Computed values

W8PdCu8Ba15O48 (Pmm2) / r2SCAN+U / formation energy: -2.4 eV/atom
NbSe (P-43m) / r²SCAN / formation energy: -0.6 eV/atom
ZrHf4Mg3N8 (P-4m2) / revTPSS / formation energy: -1.6 eV/atom
In2IrLi (Fm-3m) / r2SCAN+rVV10 / formation energy: -0.4 eV/atom
Sm2O3 (C2/m) / r2SCANh / formation energy: -3.7 eV/atom; vs experiment: formation enthalpy = -437.9 kcal/mol, or -3.798 eV/atom (monoclinic, 298 K)
SbB5As4O20 (I-4) / r²SCAN / formation energy: -1.8 eV/atom
Heusler AlTaRu2 / r²SCAN / formation energy: -0.8 eV/atom
Bi2InZnCs2 (P-4m2) / r2SCAN+rVV10 / formation energy: -0.4 eV/atom
CdRbAs (P4/nmm) / r²SCAN / formation energy: -0.5 eV/atom
ordered Mg0.25Cd0.75S (Pm-3m) / r2SCAN+rVV10 / formation energy: -1.0 eV/atom
ZrYGe2 (Pmn2_1) / r2SCAN+rVV10 / formation energy: -0.9 eV/atom
Ga7PbO9F7 (P2) / r2SCAN+rVV10 / formation energy: -2.2 eV/atom
Cu3Pd12Sb4 (P6_3/m) / r²SCAN / formation energy: -0.3 eV/atom
PtRh3Ge4 (Pm) / revTPSS / formation energy: -0.6 eV/atom
Al8LaSr3 (Pmma) / BEEF-vdW / formation energy: -0.3 eV/atom
SrSbO3 (P2_1/c) / HSE / formation energy: -2.0 eV/atom
AgNdCl4 (I4_1/a) / r2SCAN+rVV10 / formation energy: -2.0 eV/atom
BaYHO2 (P3221) / r²SCAN / formation energy: -2.7 eV/atom
HfCaN2 (P6_3/mmc) / r²SCAN / formation energy: -1.8 eV/atom
VTaO4 (I4_1md) / r2SCAN+U / formation energy: -3.0 eV/atom
In2Si2O5 (Ibam) / r²SCAN / formation energy: -2.2 eV/atom
VGe2 (P6_222) / r2SCAN+rVV10 / formation energy: -0.2 eV/atom
Na3AuO2 (P42/mnm) / r²SCAN / formation energy: -1.2 eV/atom
LuTe3 (P2_1) / r2SCAN+rVV10 / formation energy: -0.9 eV/atom